amorphous In-Ga-Zn oxide (In:Ga:Zn = 2:2:1), Zn atom (neighbours O at 1.85, 1.93, 2.03 and 2.15 Å; nearest metal Ga at 2.71 Å; 2.89 Å from the defect) at interstitial H (charge +1; as a hydroxyl; nearest metals In at 2.7 Å, Zn at 2.9 Å, In at 3.0 Å, Zn at 3.0 Å and In at 3.0 Å)
functional: DFT (r2SCAN)
remark: not checked against measurements; a learned potential made the glass; includes a lasting rearrangement of the glass; without the cell's charged background, about 0.2 eV higher per unit of positive charge; with the core hole its sign may differ
Zn 1s XPS binding energy shift (initial-state approximation) referenced to the mean of all Zn sites in the defect-free film: 0.46 eV
Zn 1s BE shift (initial state only, same atom, defective minus pristine): 0.56 eV